DFT results

r2SCAN+U gives FeAgF4 (Pmna, No. 53) a theoretical energy band gap of 1.9 eV.